DFT results

Calculations on Sr$_2$BiI in R$\bar{3}$m, No. 166 with PET-MAD-S 1.6 (machine-learned potential) yield a formation energy of -1.53 eV per atom.